{"formula": "Ge segregated at the Σ9 (114)[11̄0] symmetric tilt grain boundary in fcc Rh", "case": "substituted for the most compressed Rh atom, one solute atom per 1.23 nm² of grain boundary", "xc": "DFT-r2SCAN", "remark": "this method missed its lab check", "segregation energy from a substitutional site in bulk Rh (negative if bound) [eV]": -0.24}